crystal  space group  method  result
Cu2 In1 Sc1  P6₃/mmc  r2SCAN  In 5p orbital occupancy per atom 2.8; normalized first moment of the occupied In 5p projected density of states about EF -2.81 eV
Ba2 O3 Pd1  Immm  r2SCAN  Ba 5p orbital occupancy per atom 5.8; centre of gravity of the occupied Ba 5p states with respect to the top of the valence band -11.68 eV; Pd 4d orbital occupancy per atom 8.6; centre of gravity of the occupied Pd 4d states with respect to the top of the valence band -2.73 eV; O 2p orbital occupancy per atom 5.2; centre of gravity of the occupied O 2p states with respect to the top of the valence band -2.57 eV
AcBi2O4Br  P4/mmm  r2SCAN  Ac 5f orbital occupancy per atom 0.5; centre of gravity of the occupied Ac 5f states with respect to the top of the valence band -2.25 eV; O 2p orbital occupancy per atom 4.9; centre of gravity of the occupied O 2p states with respect to the top of the valence band -1.91 eV; Br 4p orbital occupancy per atom 5.6; centre of gravity of the occupied Br 4p states with respect to the top of the valence band -1.30 eV
Ca1 Cl2 Co4 O12 Te4  C2/c  r2SCAN+U+rVV10  Co 3d orbital occupancy per atom 7.2; centre of gravity of the occupied Co 3d states with respect to the top of the valence band -2.62 eV; Te 5s orbital occupancy per atom 1.3; centre of gravity of the occupied Te 5s states with respect to the top of the valence band -8.78 eV; Te 5p orbital occupancy per atom 1.9; centre of gravity of the occupied Te 5p states with respect to the top of the valence band -4.69 eV